Ca2Eu2In2N (space group I4_1/amd, no. 141) by DFT (r2SCAN) -> density 5.75 g/cm3, E_hull (compound itself excluded from the hull) 9 meV atom⁻¹, cohesive energy 3.36 eV/atom, total DOS at the Fermi energy 0.93 per eV per atom